1. orthorhombic ordered In0.6Ga0.4As in Imm2, (100) slab, slab thickness = 4.2 Å: PBEsol valence band maximum below the vacuum level 5.19 eV
2. rhombohedral SnNi2Sc2Te in R3m, (11-20) slab, slab thickness = 4.3 Å: LDA valence band maximum below the vacuum level 3.95 eV
3. monoclinic Mo2WS3Se3 in Cm, free-standing 2D crystal, 1L nanosheet: optB88-vdW (remark: doubtful) valence band maximum below the vacuum level 5.36 eV
4. monoclinic ordered Al0.25Ga0.75As in Cm, (010) slab, slab thickness = 6.0 Å: HSE06@PBE valence band maximum below the vacuum level 5.73 eV
5. Al3P2As in P3m1, (11-20) surface, 3.9 Å film: HSE06@PBE valence band maximum below the vacuum level 6.36 eV
6. Hg4ZnS5 in R3m, (11-20) surface, 8.3 Å film: HSE06+D4 valence band maximum below the vacuum level 6.29 eV
7. rhombohedral BiSbTe3 in R3m, free-standing 2D crystal, 3-layer-thick film: PBE (remark: doubtful) valence band maximum below the vacuum level 4.79 eV
8. Li2PdH4 in I4/mmm, (101) surface, 3.7 Å film: HSE06 valence band maximum below the vacuum level 6.24 eV
9. argutite (GeO2), (100) slab, slab thickness = 11.2 Å: PBE valence band maximum below the vacuum level 8.28 eV
10. orthorhombic Al2GaP2As in Imm2, (010) slab, slab thickness = 11.8 Å: PBE+D3(BJ) valence band maximum below the vacuum level 5.20 eV
11. orthorhombic SnO in Pmn21, free-standing 2D crystal, 2-layer-thick film: r2SCAN+rVV10 valence band maximum below the vacuum level 5.49 eV [experimental value: SnO (P4/nmm): ionisation energy 4.65 eV (film, p-type, measured in air, photoelectron spectroscopy in air)]
12. rhombohedral AsP in R3m, (11-20) slab, slab thickness = 9.1 Å: revTPSS valence band maximum below the vacuum level 4.98 eV